First-principles data

wurtzite Al0.75Sc0.25N with Mg on 12.5% of the cation sites and compensating vacancies on 4.17% of the N sites (stress-free, Al30Sc12Mg6N46 SQS supercell, one configuration, monodomain) was studied in r2SCAN+rVV10 (remark: not checked against measurements), where its e33 equals 2.53 C/m², its e31 equals -0.65 C/m², its e15 equals -0.22 C/m² and its e31,f piezoelectric coefficient of a substrate-clamped film equals -2.23 C/m².